Computed values

| compound | symmetry | method | average DOS within approximately ±0.2 eV of the Fermi level [states/eV per atom] |
|---|---|---|---|
| Y3InS | Cmcm | DFT (r2SCAN) | 0.746 |